{"compound": "the transition state of the gas-phase protolysis Ru(NH2)F4 + NH3 → Ru(NH2)2F3 + HF", "system": "doublet path", "method": "ωB97X-D3(BJ)", "H-F distance (forming bond) [Å]": 1.14, "H-F Mayer bond order (forming bond)": 0.51}
{"compound": "Ta(CH3O)3F2···CH3OH precursor complex on the gas-phase protolysis pathway to Ta(CH3O)4F + HF", "system": "singlet", "method": "ωB97X-D3(BJ)", "H-F distance (bond that the reaction forms) [Å]": 2.14, "H-F Mayer bond order (bond that the reaction forms)": 0.00}